Q: What does hybrid DFT (HSE06) give for TaBiV2O10 (Pm)?
A: The calculated band gap is 0.99 eV.